[r²SCAN] cubic PTh in #225: density of states at the Fermi energy including spin-orbit interaction = 0.59 per eV per atom
[r²SCAN+rVV10] orthorhombic AsFRa in #63: density of states at the Fermi energy including spin-orbit interaction = 0.17 per eV per atom